* Cl2 adsorbed on the W(110)(2×1)-O surface with O in threefold hollows at 1/2 ML, coverage 0.88 per nm², reacted: split into 2 × Cl (on W), 1 Cl-Cl bond opened: rev-vdW-DF2 (remark: not checked against measurements) reactive adsorption energy from the gas (negative if exothermic) -4.89 eV
* electron-impact fragmentation of MnCl(CO)4 gas into the cation Mn(CO)4⁺ and the atomic anion Cl⁻: B2GP-PLYP-D3(BJ)//ωB97X-D3(BJ) (remark: not checked against measurements; a ground state's spin is unsure) thermochemical threshold energy at 0 K 8.18 eV
* gaseous Zr(SiH3)(OMe)3, name: trimethoxo(silyl)zirconium: ωB97M-V//ωB97X-D3(BJ) Zr 4d share of the extra electron's orbital in the relaxed anion 68 %, Zr 5s share of the extra electron's orbital in the relaxed anion 16 %, O 2p share of the extra electron's orbital in the relaxed anion 4 %, share of the extra electron's orbital in the relaxed anion that lies outside the free atoms' occupied shells 5 %, root-mean-square radius of the extra electron's orbital in the relaxed anion 1.9 Å
* Ir (Fm-3m), free-standing 0.67 nm thick (111) film, 3 atomic layers, with 7.8 F atoms/nm² adsorbed in an ordered layer on the top face, 300 K, current along [1-21]: PBEsol + non-self-consistent spin-orbit coupling on rescaled r2SCAN geometries (remark: not checked against measurements) ballistic conductance per width 13.8 G₀/nm, ballistic conductance per cross-sectional area 1.61 ×10¹⁵ S/m², ratio to the bulk's ballistic conductance per area 0.839, ratio to the bulk's conductivity (at the same constant relaxation time) 0.584, ratio to the clean film's ballistic conductance (along the same crystal direction) 0.814
* monoclinic ZrO2 (P21/c), Mg on Zr's site next to a vacancy of O, in its lowest form at each charge: HSE (remark: the supercell may bias an open shell's anisotropy; a doubtful electronic state; not checked against measurements) transition level above the valence band top at a hydrostatic volume change of -1.5% (0/-1) 4.372 eV, transition level above the valence band top at a hydrostatic volume change of +1.5% (0/-1) 4.358 eV, transition level above the valence band top at -2% biaxial strain in the (001) plane (0/-1) 4.529 eV, transition level above the valence band top at +2% biaxial strain in the (001) plane (0/-1) 4.269 eV, transition level above the valence band top at -1% strain under uniaxial stress along [100] (0/-1) 4.386 eV, transition level above the valence band top at +1% strain under uniaxial stress along [100] (0/-1) 4.331 eV
* MoO2Cl2 on the TiN(111) surface with a full monolayer of O substituting for the next N layer, coverage 1.08 per nm², intact: vdW-DF2 (remark: not checked against measurements; an idealized termination; a bond of the surface opens) adsorption energy (negative if bound) -1.72 eV
* amorphous SiO2 with 4.1 OH per nm², reaction O-H* + O-MoOCl3* → (O)2MoOCl2* + HCl (later ligand exchange; following O-H* + MoOCl4 → O-MoOCl3* + HCl; the grafted Mo is bonded to one O and one OH of the surface), 1.45 nm² cell: transition-state theory on ωB97M-V//r2SCAN+rVV10 with a CCSD(T) cluster correction (remark: r2SCAN+rVV10 missed its lab check on barriers; one patch of a glass that a learned potential made) log10 of the rate constant of crossing the barrier in s⁻¹ (100 °C) -2.7, log10 of the rate constant of crossing the barrier in s⁻¹ (200 °C) 0.5, log10 of the rate constant of crossing the barrier in s⁻¹ (300 °C) 2.6, log10 of the rate constant of crossing the barrier in s⁻¹ (400 °C) 4.0
* monoclinic HfO2(010) between W(110) electrodes, model's only W atom bonded to eight W and one O in the electrode in a stack: PBEsol on r2SCAN geometries (remark: atoms' shifts narrowly missed their lab check; one small model of the interface) initial-state W 4f binding-energy shift (relative to the mean line inside the electrode) -0.20 eV
* InGaZnO4 with an amorphous structure, Zn atom (bonded to 4 O and 1 H; to 4 O without the defect; 1.74 Å from the defect) at interstitial H (charge -1; as H on metal; nearest metals Zn at 1.6 Å, Zn at 1.7 Å, Ga at 2.5 Å, Ga at 2.8 Å and In at 3.5 Å): r²SCAN (remark: such values missed their lab check; a learned potential made the glass; usually not the lowest form at this charge; includes a lasting rearrangement of the glass) quadrupole coupling C_Q of ⁶⁷Zn 27.0 MHz, field-gradient asymmetry η 0.64
* amorphous oxide with a metal composition of In:Ga:Zn = 2:3:1, Ga atom (neighbours O at 1.79, 1.87 and 1.87 Å; H at 1.60 Å; nearest metal In at 3.04 Å; 1.6 Å from the defect) at an O vacancy holding one H (charge +1; as H on metal; the missing O was bonded to 2 In and 1 Ga; nearest metals Ga at 1.7 Å, In at 2.1 Å, In at 3.3 Å, In at 3.5 Å and Ga at 3.6 Å): HSE06 on r2SCAN geometries (remark: such values missed their lab check; a learned potential made the glass) quadrupole coupling C_Q of ⁷¹Ga -22.3 MHz, field-gradient asymmetry η 0.71
* wurtzite AlN doped with 8.33% Ga on the cation sites, stress-free, one quasi-random Al44Ga4N48 cell: GGA-PBEsol static permittivity perpendicular to c (at fixed strain) 8.39, static permittivity along c (at fixed strain) 9.87
* bare TiN(100) versus amorphous Al2O3 with 7.2 OH per nm², initial uptake of Mo(C6H6)2 after the inhibitor aniline (100 Pa; a layer with a one-molecule gap in each cell wherever it stays), precursor at 10 Pa: transition-state theory on optB88-vdW//r2SCAN+rVV10 (no better than guessing on published processes) (remark: r2SCAN+rVV10 missed its lab check on sticking probabilities; first steps on ideal surfaces, not a film's selectivity; one patch of a glass that a learned potential made; the slab has a lower form; this approach missed its lab check on selectivity; uptake on TiN(100) is rough) log10 of the uptake rate on TiN(100) over that on Al2O3 (150 °C) 5.3
* gas-phase ion-pair formation e⁻ + F2 → F⁺ + F⁻ + e⁻, parent molecule: fluorine: r2SCAN-D4//ωB97X-D3(BJ) (remark: not checked against measurements) thermochemical threshold energy at 0 K 15.83 eV
* TS for inward diffusion of N at Mo(110), 1.8 N atoms/nm², between its most stable site on the surface and that up to 2.15 Å deep: rev-vdW-DF2 vibrational frequency of N in the fixed host (lower of two modes across the path) 561 cm⁻¹, vibrational frequency of N in the fixed host (higher of two modes across the path) 592 cm⁻¹
* the reaction CH2C(O)CHC(C)O* → CH2C(O)CHCO* + C* on Ru(10-11): harmonic transition-state theory on optB88-vdW//rev-vdW-DF2 (remark: the same calculation in rev-vdW-DF2 missed its lab check on barriers) log10 of the forward rate constant in s⁻¹ (200 °C) -0.1, log10 of the forward rate constant in s⁻¹ (300 °C) 2.4, log10 of the forward rate constant in s⁻¹ (400 °C) 4.2, log10 of the backward rate constant in s⁻¹ (300 °C, per site at unit coverages) -5.4
* V_O–N complex (2 N in place of 2 O next to the vacancy) near the a-SiO2/a-InGaZnO4 interface in model 2, 3.2 Å into the amorphous InGaZnO4 from interface 1: r²SCAN (remark: one site in one model; shallow levels aren't counted; a nearby site is lower; a lower state of another sort isn't counted; the defect moves or rebonds away from this site; includes a wider rearrangement of the stack) stable charge with the Fermi level at the VBM of amorphous InGaZnO4 4 e, stable charge with the Fermi level at the CBM of amorphous InGaZnO4 0.00 e
* RhAl (Pm-3m), cleavage on the (111) plane, cut between atomic planes 0.86 Å apart, with Al outermost on one side and Rh on the other: r²SCAN (remark: not checked against measurements) relaxed work of separation (both faces together, in the 1×1 cell) 4.90 J/m², rigid work of separation (both faces together, unrelaxed) 5.25 J/m², peak traction (in rigid separation) 30.7 GPa, opening at the peak traction 0.6 Å, rigid work of separation per broken bond 0.42 eV
* excess Al atom in non-crystalline Mo2C, relaxed from the largest voids, mean over sites: RPBE on r2SCAN geometries (remark: not checked against measurements; a learned potential made the glass) solution energy (against bulk Al) 0.88 eV
* cubic boron arsenide, Fe_i: DD-RSH-CAM distance from the Fe atom to its nearest neighbour, B (charge +2) 2.14 Å, distance from the Fe atom to its nearest neighbour, B (charge +1) 2.09 Å, distance from the Fe atom to its nearest neighbour, B (charge 0) 2.08 Å
* polar orthorhombic ZrO2 with Ge substituting for 6.25% of the cations, clamped to the polar phase's (111) plane at 0% biaxial strain, in its own lowest orientation, one quasi-random Zr30Ge2O64 cell: r2SCAN+rVV10 effective coordination number of Ge 5.5, mean bond length of Ge 1.913 Å, effective coordination number of Zr 6.5, mean bond length of Zr 2.134 Å, effective coordination number of O 3.2, mean bond length of O 2.114 Å
* a-Si3N4 with 4.3 NH2/nm² and 4.3 NH/nm², reaction N-H* + Ru(EtCp)2 → N-Ru(EtCp)* + EtCpH (Ru(EtCp)2 = bis(ethylcyclopentadienyl)ruthenium) at a full inhibitor layer of pivalic acid (bound by tBuCOOH + NH2* → C5H9O2* + NH3; 3.4 per nm²), less one molecule per cell,, 1.16 nm² cell: ωB97M-V//r2SCAN+rVV10 (remark: not checked against measurements; a higher saddle may lie on the way; its edge-sharing tetrahedra may be unusually reactive; one patch of a glass that a learned potential made; the slab has a lower form) transition-state energy (relative to the separated reactants) 3.41 eV, activation barrier (from the adsorbed state) 4.43 eV, shift of the transition-state energy by the inhibitor (inhibited less uninhibited surface, each at its best site) 1.42 eV
* amorphous solid Ru80Al20, melt-quenched, atoms at rest: LDA + Kubo-Greenwood on PBEsol geometries (remark: the same calculation in r2SCAN missed its lab check on glasses; one sample is partly crystalline; a learned potential made the glass) residual resistivity 119 μΩ cm
* O3 adsorbed on Si0.5Ge0.5(100) terminated by OH at every dimer Si and H at every dimer Ge, on alternating sides of the row, coverage 0.82 per nm², reacted: split into 3 × O (on Si), 2 O-O bonds opened: r2SCAN+rVV10 (remark: not checked against measurements; one random arrangement of the alloy; other products may be lower) reactive adsorption energy from the gas (negative if exothermic) -12.70 eV
* clean Cu(111), reaction Ti(NMe2)4 → Ti(NMe2)3* + NMe2* (Ti(NMe2)4 = tetrakis(dimethylamido)titanium), 0.88 nm² cell, gas at 10 Pa: transition-state theory on r2SCAN+rVV10 (remark: this method missed its lab check on sticking probabilities; crowded by its periodic images; the product can fall back, so it assumes a further step that takes 1 s) log10 of the net rate per site in s⁻¹, ignoring competing reactions (150 °C) -1.7, log10 of the net rate per site in s⁻¹, ignoring competing reactions (250 °C) -4.5, log10 of the net rate per site in s⁻¹, ignoring competing reactions (350 °C) -6.4, log10 of the net rate per site in s⁻¹, ignoring competing reactions (450 °C) -7.9